DFT results

With PBEsol, we obtain for hexagonal CaGd$_2$Zn$_6$ [P6/mmm] a density of 6.888 g/cm^3, a ⟨d$_{NN}$⟩ of 2.736 angstrom, a unit-cell edge length a of 7.664 angstrom, a cell length c of 3.540 angstrom and a mean distance between the gadolinium site and the 12 closest atoms of 3.107 angstrom.

With r2SCAN, we obtain for Ru2AgNiAl4 [P4mm] a density of 7.251 g/cm^3, a ⟨d$_{NN}$⟩ of 2.554 angstrom, a unit-cell edge length a of 2.987 angstrom, a cell length c of 12.24 angstrom and a mean distance between the silver site and the 14 closest atoms of 2.908 angstrom.

Experiment gives SnBr2 (Pnma) a density of 4.92 g/cm³. With r²SCAN+rVV10, we obtain for tetragonal SnBr$_2$ [P4$_2$/mnm] a density of 4.298 g/cm^3, a ⟨d$_{NN}$⟩ of 2.949 angstrom, a unit-cell edge length a of 7.014 angstrom, a cell length c of 4.374 angstrom and a minimum pair distance r$_{min}$ around Sn sites of 2.949 angstrom.

As measured, ZnTe (zincblende, F-43m) has a density of 5.636 g/cm³. With r2SCAN, we obtain for hexagonal ZnTe [P6$_3$/mmc] a density of 6.763 g/cm^3, a ⟨d$_{NN}$⟩ of 2.872 angstrom, a unit-cell edge length a of 4.056 angstrom, a cell length c of 6.653 angstrom and a minimum pair distance r$_{min}$ around Zn sites of 2.872 angstrom.

With r2SCAN, we obtain for triclinic Ba$_3$PbW$_2$O$_6$F$_8$ [P1] a density of 6.630 g/cm^3, a ⟨d$_{NN}$⟩ of 2.145 angstrom, a unit-cell edge length a of 7.158 angstrom, a cell length b of 7.345 angstrom, a cell length c of 7.404 angstrom and a mean distance between the lead site and the 8 closest atoms of 2.675 angstrom.

Calculations on orthorhombic Co$_5$NiAl$_6$ [Cmmm] with r2SCAN yield a density of 6.296 g/cm^3, a ⟨d$_{NN}$⟩ of 2.443 angstrom, a unit-cell edge length a of 4.005 angstrom, a cell length b of 12.01 angstrom, a cell length c of 5.649 angstrom and a mean distance between the cobalt site and the 8 closest atoms of 2.449 angstrom.

Measurements on WC (P-6m2) find a density of 15.63 g/cm³ (given as specific gravity). With r2SCAN, we obtain for cubic WC [F$\bar{4}$3m] a density of 12.65 g/cm^3, a ⟨d$_{NN}$⟩ of 2.029 angstrom, a unit-cell edge length a of 4.685 angstrom and a minimum pair distance r$_{min}$ around W sites of 2.029 angstrom.

Calculations on tetragonal Ti$_3$Ir [P4/mmm] with r2SCAN yield a density of 9.027 g/cm^3, a ⟨d$_{NN}$⟩ of 2.718 angstrom, a unit-cell edge length a of 4.485 angstrom, a cell length c of 3.071 angstrom and a minimum pair distance r$_{min}$ around Ir sites of 2.718 angstrom.

Calculations on rhombohedral KBrF$_2$ [R$\bar{3}$m] with HSE06 yield a density of 2.655 g/cm^3, a ⟨d$_{NN}$⟩ of 2.152 angstrom, a unit-cell edge length a of 4.314 angstrom and a mean distance between the potassium site and the 6 closest atoms of 2.715 angstrom.

With HSE06, we obtain for tetragonal Rb$_2$SCl$_4$Br$_2$ [I4/mmm] a density of 3.097 g/cm^3, a ⟨d$_{NN}$⟩ of 2.638 angstrom, a unit-cell edge length a of 7.302 angstrom, a cell length c of 10.15 angstrom and a mean distance between the rubidium site and the 12 closest atoms of 3.637 angstrom.

Calculations on rhombohedral HfSi$_6$C$_3$Ge$_4$ [R3m] with r2SCAN yield a density of 4.690 g/cm^3, a ⟨d$_{NN}$⟩ of 2.105 angstrom, a unit-cell edge length a of 3.606 angstrom, a cell length c of 63.54 angstrom and a mean distance between the hafnium site and the 3 closest atoms of 2.170 angstrom.

With HSE06, we obtain for orthorhombic Cs$_2$NiBi$_2$ [Cmcm] a density of 6.120 g/cm^3, a ⟨d$_{NN}$⟩ of 3.037 angstrom, a unit-cell edge length a of 7.974 angstrom, a cell length b of 14.86 angstrom, a cell length c of 6.799 angstrom and a mean distance between the nickel site and the 4 closest atoms of 2.621 angstrom.

Calculations on rhombohedral Sb$_3$AsS$_3$ [R$\bar{3}$m] with r²SCAN+D3(BJ) yield a density of 5.090 g/cm^3, a ⟨d$_{NN}$⟩ of 2.700 angstrom, a unit-cell edge length a of 3.918 angstrom, a cell length c of 78.96 angstrom and a d$_{avg}$ (S site to first-shell neighbours) of 2.771 angstrom.

Calculations on Au9AgIn2 [I4/mmm] (I4/mmm order with 67% unlike pairs) with r2SCAN yield a density of 16.12 g/cm^3, a ⟨d$_{NN}$⟩ of 2.932 angstrom, a unit-cell edge length a of 5.871 angstrom and a cell length c of 25.23 angstrom.

With r2SCAN, we obtain for rhombohedral Ta$_2$Ru$_5$ [R$\bar{3}$m] a density of 13.86 g/cm^3, a ⟨d$_{NN}$⟩ of 2.689 angstrom, a unit-cell edge length a of 2.760 angstrom, a cell length c of 47.24 angstrom and a mean distance between the tantalum site and the 12 closest atoms of 2.794 angstrom.

With HSE06, we obtain for hexagonal Ba$_2$PbBr$_3$I$_3$ [P$\bar{6}$] a density of 5.660 g/cm^3 and a ⟨d$_{NN}$⟩ of 3.344 angstrom.

Experiment gives Cu2SiTe3 (cubic) a density of 5.47 g/cm³ (possibly tetragonal). With r2SCAN, we obtain for Cu2SiTe3 [Cm] (Cm order) a density of 5.681 g/cm^3, a ⟨d$_{NN}$⟩ of 2.526 angstrom, a unit-cell edge length a of 7.340 angstrom, a cell length b of 12.60 angstrom, a cell length c of 7.222 angstrom and a conventional unit cell angle β of 109.6 °.

With rVV10, we obtain for tetragonal CrMoS$_4$Cl [P4/nmm] a density of 2.986 g/cm^3, a ⟨d$_{NN}$⟩ of 2.226 angstrom, a unit-cell edge length a of 8.166 angstrom, a cell length c of 5.197 angstrom and a mean distance between the chromium site and the 5 closest atoms of 2.353 angstrom.

Calculations on monoclinic TiVNb$_{16}$ [C2/m] with r2SCAN yield a density of 8.266 g/cm^3, a ⟨d$_{NN}$⟩ of 2.811 angstrom, a unit-cell edge length a of 10.39 angstrom, a cell length b of 9.858 angstrom, a cell length c of 6.561 angstrom and a conventional unit cell angle β of 108.6 °.

With PBEsol, we obtain for rhombohedral HgMg$_4$Te$_5$ [R3m] a density of 4.619 g/cm^3, a ⟨d$_{NN}$⟩ of 2.793 angstrom, a unit-cell edge length a of 4.573 angstrom, a cell length c of 55.73 angstrom and a mean distance between the magnesium site and the 4 closest atoms of 2.791 angstrom.

With PBEsol, we obtain for orthorhombic IrCuAl [Imma] a density of 11.22 g/cm^3, a ⟨d$_{NN}$⟩ of 2.498 angstrom, a unit-cell edge length a of 4.535 angstrom, a cell length b of 5.427 angstrom, a cell length c of 6.801 angstrom and a mean distance between the iridium site and the 6 closest atoms of 2.540 angstrom.

Calculations on tetragonal SnZrTi$_2$O$_8$ [P422] with r2SCAN yield a density of 5.715 g/cm^3, a ⟨d$_{NN}$⟩ of 1.927 angstrom, a unit-cell edge length a of 5.076 angstrom, a cell length c of 4.890 angstrom and a mean distance between the tin site and the 8 closest atoms of 2.190 angstrom.

Calculations on tetragonal NbTi$_6$Mo [P4/mmm] with PBEsol yield a density of 6.079 g/cm^3, a ⟨d$_{NN}$⟩ of 2.740 angstrom, a unit-cell edge length a of 4.494 angstrom, a cell length c of 6.437 angstrom and a mean distance between the titanium site and the 8 closest atoms of 2.765 angstrom.

Calculations on cubic Ca$_8$Cu [Fm$\bar{3}$m] with r2SCAN yield a density of 1.784 g/cm^3, a ⟨d$_{NN}$⟩ of 3.097 angstrom, a unit-cell edge length a of 11.27 angstrom and a mean distance between the copper site and the 6 closest atoms of 2.844 angstrom.

With r2SCAN, we obtain for InV4Cu3O12 [Im-3] a density of 6.047 g/cm^3, a ⟨d$_{NN}$⟩ of 1.958 angstrom, a unit-cell edge length a of 7.275 angstrom and a mean distance between the indium site and the 12 closest atoms of 2.533 angstrom.

With r2SCAN, we obtain for orthorhombic Sr$_2$LuInTe$_4$ [Imma] (46% unlike-species pairs, C2/m ordering) a density of 5.791 g/cm^3, a ⟨d$_{NN}$⟩ of 3.175 angstrom, a unit-cell edge length a of 9.229 angstrom, a cell length b of 9.316 angstrom and a cell length c of 13.01 angstrom.

Calculations on monoclinic C$_{14}$H$_{24}$Ge$_2$ [C2/m] with HSE06+D3 yield a density of 1.399 g/cm^3, a ⟨d$_{NN}$⟩ of 1.135 angstrom, a cell length b of 10.60 angstrom, a cell length c of 5.612 angstrom, a conventional unit cell angle β of 107.2 ° and a mean distance between the germanium site and the 4 closest atoms of 1.934 angstrom.

Calculations on tetragonal Ca$_3$GeSe$_4$ [P4/mmm] with r2SCAN yield a density of 4.160 g/cm^3, a ⟨d$_{NN}$⟩ of 2.909 angstrom, a unit-cell edge length a of 4.149 angstrom, a cell length c of 11.80 angstrom and a mean distance between the germanium site and the 6 closest atoms of 2.919 angstrom.

With r2SCAN, we obtain for Co2AgCu3 [P4/mmm] a density of 9.325 g/cm^3, a ⟨d$_{NN}$⟩ of 2.540 angstrom, a unit-cell edge length a of 2.564 angstrom, a cell length c of 11.28 angstrom and a mean distance between the cobalt site and the 12 closest atoms of 2.548 angstrom.

Calculations on rhombohedral ScBi$_2$S$_4$ [R$\bar{3}$m] with r²SCAN+rVV10 yield a density of 5.947 g/cm^3, a ⟨d$_{NN}$⟩ of 2.658 angstrom, a unit-cell edge length a of 3.750 angstrom, a cell length c of 40.66 angstrom and a mean distance between the sulfur site and the 3 closest atoms of 2.649 angstrom.

Measurements on unstrained Si (diamond cubic, Fd-3m) find a density of 2329 kg/m³ (298 K). With PBEsol, we obtain for simple cubic Si (+2.25% isotropic strain within the (001) plane) (remark: doubtful: the k-mesh, or the interpolation on it, may be too coarse) a density of 2.812 g/cm^3, a ⟨d$_{NN}$⟩ of 2.504 angstrom, a shortest Si–X distance (X in the first shell) of 2.504 angstrom and a perpendicular strain ε$_⊥$ along the (001) normal of -0.543 %.

Calculations on trigonal Ta$_2$W$_4$C$_3$N$_3$ [P3m1] with r2SCAN yield a density of 15.38 g/cm^3, a ⟨d$_{NN}$⟩ of 2.180 angstrom, a unit-cell edge length a of 2.923 angstrom, a cell length c of 17.15 angstrom and a mean distance between the tantalum site and the 6 closest atoms of 2.269 angstrom.